DFT results

* InAlAsSb (space group R3m), neutral Sb-on-Al antisite, 28-atom cell, from the pure elements: DFT (PBEsol) formation energy 0.5 eV
* trigonal Te (space group P3_121), neutral single vacancy, 27-atom cell, from the pure elements: PBE+D4 (remark: doubtful: it includes the strain energy of another functional's geometry) formation energy 1.0 eV [measured: Te (P3121): vacancy formation energy = 0.8 eV (single crystal, approximate, from quenched-in acceptor concentration attributed to vacancies, quenching)]
* PbCdPF (space group P4/nmm), neutral Cd-on-Pb antisite, 32-atom cell, from the pure elements: PET-OMat-S (machine-learned potential) (remark: doubtful: it includes the strain energy of another functional's geometry) formation energy 0.7 eV
* ZrTiN (space group Pmn2_1), neutral N vacancy, 24-atom cell, from the pure elements: DFT-LDA formation energy 5.1 eV
* CoNiSi4 (space group R-3m), neutral Co-on-Ni antisite, 48-atom cell, from the pure elements: SevenNet-l3i5 (machine-learned potential) formation energy -0.5 eV
* GaAl3N4 (space group R-3m), neutral N vacancy (next to 6 Al), 32-atom cell, from the pure elements: DFT (PBE) formation energy 5.2 eV
* Mg2Zn3O5 (space group R3m), neutral native Mg interstitial, 30-atom cell, from the pure elements: SevenNet-0 (machine-learned potential) formation energy 1.0 eV
* WMo3Se4Te4 (space group Pm), neutral Te vacancy (site 3 of 4), 24-atom cell, from the pure elements: optB88-vdW (remark: doubtful: it includes the strain energy of another functional's geometry) formation energy 2.0 eV
* BaTaNb2O6 (space group Amm2), neutral Nb vacancy, 30-atom cell, from the pure elements: r2SCAN meta-GGA (remark: doubtful: it includes the strain energy of another functional's geometry) formation energy -0.7 eV
* BaZn2P2 (space group I4/mmm), neutral Zn vacancy, 25-atom cell, from the pure elements: DFT (PBEsol) formation energy 1.7 eV
* MnFe3 (space group P4/mmm), neutral Fe vacancy (next to 8 Fe), 32-atom cell, Mn-rich: DFT (PBEsol) formation energy 2.7 eV
* InGaPAs (space group P3m1), neutral As vacancy (next to 3 Ga and 1 In), 32-atom cell, from the pure elements: SCAN (remark: doubtful: it includes the strain energy of another functional's geometry) formation energy 3.3 eV
* Sn2GeSiO8 (space group C2), neutral Ge-on-Sn antisite, 24-atom cell, from the pure elements: RPBE (remark: doubtful: it includes the strain energy of another functional's geometry) formation energy -1.0 eV
* KBBF (KBe2BO3F2), neutral K vacancy, 36-atom cell, from the pure elements: SevenNet-0 (machine-learned potential) formation energy 4.6 eV
* GaAlN2 (space group Cm), neutral Ga-on-Al antisite (site 1 of 3), 24-atom cell, from the pure elements: DFT (PBE) (remark: doubtful: it includes the strain energy of another functional's geometry) formation energy 2.1 eV
* Al3PAs2 (space group P3m1), neutral P-on-Al antisite (next to 3 As and 1 P), under +1.2% of biaxial strain in the (0001) plane ({111} on the underlying cubic axes), 24-atom cell, from the pure elements: DFT (PBEsol) formation energy 2.4 eV
* stishovite (SiO2) (space group P42/mnm), neutral Si vacancy, 24-atom cell, Si-rich: WC (remark: doubtful: it includes the strain energy of another functional's geometry) formation energy 14.1 eV
* NaTiO2 (space group R3m), neutral Ti vacancy, 28-atom cell, from the pure elements: r²SCAN+D3(BJ) (remark: doubtful: it includes the strain energy of another functional's geometry) formation energy 1.2 eV
* hexagonal InGaO3, neutral In-on-Ga antisite, 30-atom cell, from the pure elements: DFT (PBEsol) formation energy 1.2 eV
* Al2NP (space group R3m), neutral P vacancy, 28-atom cell, from the pure elements: MACE-MPA-0 (machine-learned potential) formation energy 1.7 eV
* SnSiO4 (space group Cmmm), neutral Si vacancy, under +1.5% of biaxial strain in the (010) plane ({110} on the underlying tetragonal axes), 24-atom cell, from the pure elements: DFT (PBEsol) formation energy 13.0 eV
* Li5Sn2 (space group R-3m), neutral Li vacancy (next to 5 Li and 3 Sn), 28-atom cell, Sn-rich: PBE+D3(BJ) (remark: doubtful: it includes the strain energy of another functional's geometry) formation energy 0.5 eV
* Ga2AlAsSb2 (space group Cm), neutral As-on-Sb antisite (site 1 of 4), 36-atom cell, from the pure elements: SevenNet-l3i5 (machine-learned potential) formation energy -0.4 eV
* MgPbO2 (space group P4/nmm), neutral Pb-on-Mg antisite, 32-atom cell, from the pure elements: r2SCAN meta-GGA (remark: doubtful: it includes the strain energy of another functional's geometry) formation energy 4.4 eV